r2SCAN+rVV10 predicts that α-Tl(0001)/rhombohedral ScCl<sub>3</sub>(0001) has a minimum interfacial distance of 3.71 Å and an interfacial dipole of -0.85 eV.